DFT results

Formula; System; Method; Remark; Result
the reaction CH3CH2I* → CH2CH2I* + H* on Rh(111) precovered with 2.5 Me-amd per nm²; 1.57 nm² cell, Me-amd: N,N'-dimethylacetamidinate; r²SCAN+rVV10//rev-vdW-DF2; "the same calculation in rev-vdW-DF2 missed its lab check on clean surfaces' barriers; the slab's lower magnetic state isn't used; a reactant or product has no intact minimum"; "E_TS − E_IS, with the adsorbed reactant as initial state 1.02 eV; E_TS − E(gas-phase reactant) -0.22 eV"
the reaction Mo(N(CH3)2)4* → Mo(CH3NCH2)(N(CH3)2)3* + H* on Mo(110) precovered with 9.1 NH per nm²; 1.75 nm² cell; rev-vdW-DF2; "this method missed its lab check on clean surfaces' barriers; the layer rearranges into a higher form than its reference, and a lower one may exist; the layer has a lower arrangement that the search missed"; E_TS − E_IS, with the adsorbed reactant as initial state 0.45 eV
reaction Al(dmap)Cl* → AlCl* + dmap* on Al/Cu-terminated η2-CuAl(001) (axes b < c < a); dmap: 1-dimethylamino-2-propoxide; RPBE//rev-vdW-DF2; DFT didn't follow the whole path; E_TS − E_IS, with the adsorbed reactant as initial state 1.31 eV
reaction chd* → cyclo[CH2CHCHCHCHCH]* + H* on Ru(0001) precovered with 1.9 (MeCp) per nm²; 1.59 nm² cell, chd: 1,3-cyclohexadiene; rev-vdW-DF2; this method missed its lab check on clean surfaces' barriers; E_TS − E_IS, with the adsorbed reactant as initial state 0.17 eV
the reaction Ru(CH3C(CH2)CH3)Cl(CO)3* → RuCl(CO)3* + CH3C(CH2)CH3* on Al/Ru-terminated RuAl(110); -; optB88-vdW//rev-vdW-DF2; "the same calculation in rev-vdW-DF2 missed its lab check; a ligand is bound by another atom than usual; the barrier may be far too high, as the path may not begin at the reactant's lowest pose"; E_TS − E_IS, with the adsorbed reactant as initial state 1.21 eV
NiSi(010) surface step SiF3I(ad) → SiF2I(ad) + F(ad) (Ni/Si-terminated, cell edges b < a < c); -; r²SCAN+rVV10//rev-vdW-DF2; "the same calculation in rev-vdW-DF2 missed its lab check; the path may rise further; only an estimate, as no saddle converged"; "E_TS − E_IS, with the adsorbed reactant as initial state 0.27 eV; E_TS − E(gas-phase reactant) -0.20 eV"
reaction Co(Me-amd)2* → Co(CH3NC(CH2)NCH3)(Me-amd)* + H* on Si-terminated CoSi2(111) precovered with 2.0 Me-amd per nm²; 1.49 nm² cell, Me-amd: N,N'-dimethylacetamidinate; optB88-vdW//rev-vdW-DF2; "the same calculation in rev-vdW-DF2 missed its lab check on clean surfaces' barriers; the layer rearranges into a higher form than its reference, and a lower one may exist"; "E_TS − E_IS, with the adsorbed reactant as initial state 0.74 eV; E_TS − E(gas-phase reactant) -2.01 eV; transition-state destabilization relative to the clean surface, both energies referenced to the gas (positive = less stable) 1.26 eV"
CH3N(a) → CH2N(a) + H(a) on the Al-terminated (100) face of NiAl; -; r²SCAN+rVV10//rev-vdW-DF2; the same calculation in rev-vdW-DF2 missed its lab check; E_TS − E_IS, with the adsorbed reactant as initial state 0.28 eV
Ti(CH3)Cl(ads) → TiCl(ads) + CH3(ads) on the Al-terminated (110) surface of Al3Ti at an Al(CH3) precoverage of 5.7 nm⁻²; slab cell with a surface area of 1.4 nm²; rev-vdW-DF2; "this method missed its lab check on clean surfaces' barriers; the layer has a lower arrangement that the search missed; the saddle has no imaginary mode on a rigid slab; the search may have missed a lower arrangement of the layer"; "E_TS − E_IS, with the adsorbed reactant as initial state 0.69 eV; transition-state destabilization relative to the clean surface, both energies referenced to the gas (positive = less stable) -0.18 eV"
the reaction NH3* → NH2* + H* on Si/Ti-terminated Ti5Si3(0001); -; rev-vdW-DF2; "this method missed its lab check; the program warned about an electronic state"; "E_TS − E_IS, with the adsorbed reactant as initial state 0.67 eV; E_TS − E(gas-phase reactant) -0.59 eV"
reaction NiCl2* → NiCl* + Cl* on Si-terminated NiSi2(111) precovered with 8.7 Cl per nm²; slab cell with a surface area of 1.15 nm²; RPBE//rev-vdW-DF2; "the surface itself rearranges; the saddle has no imaginary mode on a rigid slab; the reactant is unbound in this method, so this means little"; E_TS − E_IS, with the adsorbed reactant as initial state 0.52 eV
the reaction Si3H8* → SiH3SiHSiH3* + H* on Si-terminated tetragonal WSi2(112) precovered with 4.0 N(CH3)2 per nm²; 1.24 nm² cell; rev-vdW-DF2; this method missed its lab check on clean surfaces' barriers; "E_TS − E_IS, with the adsorbed reactant as initial state 1.13 eV; reverse reaction barrier with respect to separately adsorbed products 1.43 eV; E_TS − E(gas-phase reactant) 0.70 eV"
step N2O* → N2* + O* on hfac-precovered Ir(111) (1.9 hfac/nm²); 1.61 nm² cell, hfac: hexafluoroacetylacetonate; optB88-vdW//rev-vdW-DF2; "the same calculation in rev-vdW-DF2 missed its lab check on clean surfaces' barriers; the top lies below the separated reactants or products"; "E_TS − E_IS, with the adsorbed reactant as initial state -0.01 eV; reverse reaction barrier with respect to separately adsorbed products 2.21 eV; E_TS − E(gas-phase reactant) -0.49 eV"
adsorbed Al(CH3)2ClI → adsorbed Al(CH3)2Cl + adsorbed I on θ-CuAl2(101) with Al/Cu termination; -; optB88-vdW//rev-vdW-DF2; the same calculation in rev-vdW-DF2 missed its lab check; E_TS − E_IS, with the adsorbed reactant as initial state 0.30 eV
Hf(NH2)Cl*-to-Hf(HCl)(NH)* step over the Hf/N-terminated HfN(100) facet; -; optB88-vdW//rev-vdW-DF2; the same calculation in rev-vdW-DF2 missed its lab check; E_TS − E_IS, with the adsorbed reactant as initial state 3.60 eV
reaction ZrHCp2Cl* → ZrCp2Cl* + H* on Al-terminated D023-ZrAl3(110); -; RPBE//rev-vdW-DF2; an earlier saddle may be higher; E_TS − E_IS, with the adsorbed reactant as initial state 1.02 eV
decomposition of surface-bound SiCl3F to surface-bound SiCl3 and F on Si-terminated ZrSi2(021) (c < a < b); -; rev-vdW-DF2; "this method missed its lab check; a lower path, on which other bonds change too, may exist; DFT didn't follow the whole path"; "E_TS − E_IS, with the adsorbed reactant as initial state 0.65 eV; E_TS − E(gas-phase reactant) 0.30 eV"
SiH3N(CH3)2* → SiH2N(CH3)2* + H* on Co/Si-terminated CoSi(100) with 3.4 preadsorbed N(CH3)2 per nm²; slab cell with a surface area of 1.17 nm²; rev-vdW-DF2; "this method missed its lab check on clean surfaces' barriers; the layer rearranges into a higher form than its reference, and a lower one may exist; it may split as it lands"; E_TS − E_IS, with the adsorbed reactant as initial state 0.04 eV
reaction Mo(C6H6)* → Mo(cyclo[CCHCHCHCHCH])* + H* on Si-terminated Mo5Si3(110); -; RPBE//rev-vdW-DF2; -; E_TS − E_IS, with the adsorbed reactant as initial state 1.81 eV
dissociative step Si2Cl6* → 2 SiCl3* on the Si-terminated Mo3Si(110) slab precovered to 5.9 Br nm⁻²; slab cell with a surface area of 1.35 nm²; r²SCAN+rVV10//rev-vdW-DF2; "the same calculation in rev-vdW-DF2 missed its lab check on clean surfaces' barriers; the layer rearranges into a higher form than its reference, and a lower one may exist; a lower path may have been missed; further bonds break past the saddle"; "E_TS − E_IS, with the adsorbed reactant as initial state 2.61 eV; E_TS − E(gas-phase reactant) 2.14 eV"
loss of one H atom from adsorbed CH3C(CH2)CH3 to the Ni(111) surface, leaving CH3C(CH)CH3* and H*; -; RPBE//rev-vdW-DF2; the reactant is unbound in this method, so this means little; E_TS − E_IS, with the adsorbed reactant as initial state 0.65 eV
the reaction SiClI2* → SiI2* + Cl* on Sc/Si-terminated ScSi(010) (axes c < a < b); -; rev-vdW-DF2; "this method missed its lab check; a reactant or product has no intact minimum; further bonds break past the saddle"; E_TS − E_IS, with the adsorbed reactant as initial state 0.49 eV
ScBr3* → ScBr2* + Br* on Al/Sc-terminated Al3Sc(111) with 5.2 preadsorbed C2H5 per nm²; slab cell with a surface area of 1.16 nm²; r²SCAN+rVV10//rev-vdW-DF2; "the same calculation in rev-vdW-DF2 missed its lab check on clean surfaces' barriers; the layer rearranges into a higher form than its reference, and a lower one may exist; getting through the layer probably has a higher barrier"; "E_TS − E_IS, with the adsorbed reactant as initial state 0.84 eV; E_TS − E(gas-phase reactant) -0.63 eV"